| Crystal | Symmetry | System | measured | Method | Remark | Static dielectric constant |
|---|---|---|---|---|---|---|
| Cs2MgTiTe4 | I-42m | - | - | DFT (r2SCAN) | - | 8.2 |
| strontium aluminum niobate (Sr2AlNbO6) | I4/m, #87 | - | SrAl0.5Nb0.5O3 (alloy, cubic perovskite, Fm-3m): static permittivity 18.7 (90 K, at 10 kHz) | DFT (r2SCAN) | doubtful | 25.6 |
| Zn3Zr2TiN6 | P31m, #157 | - | - | DFT (r2SCAN) | - | 55.9 |
| CsK2Rb2F5 | C2/m, #12 | -2% [001] uniaxial strain | - | DFT (r2SCAN) | - | 6.6 |